One impact of a neutral 25 eV Cl atom on unsupported ML h-BN (incident along the normal, on a line that passes 0.71 Å from B at the top and 0.73 Å from N at the top, slab at 0 K, at the moment of the greatest force on the projectile) was studied in DFT-r2SCAN (remark: not checked against measurements; one trajectory, not a mean), where its potential energy change ΔE$_{pot}$ from the resting slab and far-off projectile equals 11.79 eV.